Calculated properties

compound	case	functional	remark	kinetic energy of Zn along the surface normal at t = 169.39 fs [eV]	kinetic energy of Zn along the surface normal at t = 217.39 fs [eV]
bare wz-ZnO(10-10)	recoil ejection of Zn from the surface, single trajectory, 10.81 eV given to the Zn 0.34 Å lower than the top atom of the slab (3 Zn-O bonds to the surface), directed 50° off the outward normal along a random unobstructed azimuth, 1.34 nm² lateral cell, 0 K	r²SCAN molecular dynamics	may be off, as the trajectory didn't conserve energy well	0.41	0.34